Ti5Ru6Sb (Immm, orthorhombic), Va_Ru× center (next to 6 Ru, 2 Sb and 6 Ti), 24 atoms per supercell | hybrid DFT (HSE06) (remark: doubtful: the average over energy may be far from the value at the Fermi level itself, and can even change the other way) | DOS within ~0.4 eV of E_F: 0.082 states/eV per atom
Ti3SiO (Cmcm), (110) surface, 11.9 Å film | DFT (r2SCAN) | E_vac − E_F: 3.65 eV
Al2Ga2N3P (Pm, monoclinic) | DFT (r2SCAN) | electron effective mass m*: 0.22 m_e
MoSiC2 (11-20) (R3m, rhombohedral), thickness t = 4.6 Å | DFT-PBEsol | surface formation energy: 2.06 J m-2
YInSe2 (11-20) (R3m, rhombohedral), thickness t = 8.1 Å | DFT (r2SCAN) | surface formation energy: 0.54 J m-2
KIrF6 (11-20) (R-3m, rhombohedral), thickness t = 3.8 Å | hybrid DFT (HSE06) | total magnetic moment per atom: 0.25 Bohr magnetons per atom
Ni7GaP2 (100) (I4/mmm, tetragonal), thickness t = 3.6 Å | DFT-PBEsol | surface formation energy: 1.99 J m-2
LaYBC2 (100) (I4mm, tetragonal), thickness t = 11.2 Å | DFT (r2SCAN) | avg. NN distance r_NN: 1.851 Å | slab thickness d between the centres of the outermost atoms: 9.585 Å | minimum interatomic distance: 1.451 Å